Simulation summary

| crystal | space group | case | method | remark | result | experiment |
|---|---|---|---|---|---|---|
| Ca3Ni4Sn4 | Immm | - | DFT-r2SCAN | - | shear modulus μ 31 GPa; E 81 GPa | - |
| PtCrSbO6 | P4_2nm, no. 102 | - | r²SCAN+U | - | bulk modulus 236 GPa | - |
| BaSn3S4 | P2_1/c, no. 14 | - | r²SCAN+rVV10 | - | formation energy -1.0 eV/atom | - |
| AgAsO3 | R-3, no. 148 | temperature: 300 | DFT-HSE06 | - | κL along the highest-κL direction (BTE, HSE06, 300 K) 4.90 W/(m K); Tr(κL)/3 of the isotope-pure crystal at room temperature from the phonon Boltzmann equation with HSE06 3.60 W/(m K); Γ_4ph/Γ_total of heat-carrying modes (300 K, BTE, HSE06) 9.3 %; Λ50 at room temperature (phonon BTE, HSE06) 4.6 nm; 300 K lattice thermal conductivity (LTC) along a from the Peierls–Boltzmann equation using HSE06 4.90 W/(m K); HSE06 phonon thermal conductivity in the b direction at room temperature from Boltzmann transport theory 4.90 W/(m K) | - |
| titanium tritelluride | P2_1/m, no. 11 | - | r²SCAN+rVV10 | - | lowest intraband plasma frequency over all polarization directions 0.79 eV; free-carrier plasma frequency along the direction where it is highest 5.71 eV; Drude plasma frequency for E ∥ a 5.71 eV; ħω_p,b 2.60 eV; c-axis plasma frequency 1.16 eV; rms Fermi velocity 6.51 10⁵ m/s | - |
| Na3Se2S | P-62m, no. 189 | - | DFT-HSE06 | - | calculated minimum direct band gap 1.98 eV | - |
| α-selenium dioxide | - | - | r²SCAN+rVV10 | - | formation energy -0.8 eV/atom | formation enthalpy -230.1 kJ/mol, or -0.7949 eV/atom (298 K) |
| lithium iron phosphate | Pnma, no. 62 | temperature: 300 | Boltzmann equation in the hybrid HSE06 | without scattering by spins | direction-averaged lattice thermal conductivity κ_lat at room temperature from the HSE06 phonon BTE 2.57 W/(m K); LTC in the most thermally resistive direction at room temperature from the phonon Boltzmann equation at the HSE06 level 1.81 W/(m K); highest-to-lowest directional ratio of lattice thermal conductivity κl at room temperature obtained by solving the BTE with HSE06 1.86 | - |
| YSc3O6 | Ia-3 | - | r²SCAN with the gap of HSE06, with independent particles | - | largest principal refractive index in the long-wavelength limit 1.96; WDD single-effective-oscillator energy Eo 10.0 eV | - |
| NbMoB(001) surface | Cmcm, no. 63 | - | DFT-r2SCAN | - | workfunction 3.8 eV | - |
| HfZrN2 | R-3m | - | DFT-PBEsol | - | V/N 12 A^3/atom | - |
| Sc7Al3 | Immm, no. 71 | - | DFT-PBEsol | - | V/N 21 A^3/atom | - |